Simulation summary

With DFT-LDA, we obtain for a (10-10)-oriented surface of BaCu2In (P63/mmc) (11.7 Å thick film) (remark: doubtful) a mean density of states in a window of roughly ±0.2 eV centred on EF of 0.620 states/eV per atom.
Calculations on a (010)-oriented surface of ordered Zr0.5Ti0.5MoC2 (C2/m) (7.7 Å thick film) with DFT-LDA yield a mean density of states in a window of roughly ±0.2 eV centred on EF of 0.557 states/eV per atom.